| Compound | Space group | Case | Theory | Remark | Apparent carrier conc. n$_{Hall}$ at 295 K (from magnitude of avg. R$_{H}$) [×10²² cm⁻³] | Hall mobility at 295 K divided by the mean free path in nm [cm2/V·s] |
|---|---|---|---|---|---|---|
| tetragonal HfAg intermetallic | P4/nmm | r2SCAN-optimized geometry | r²SCAN with spin–orbit coupling + Boltzmann transport with a constant mean free path | the same calculation in r2SCAN missed its lab check | 5.14 | 0.868 |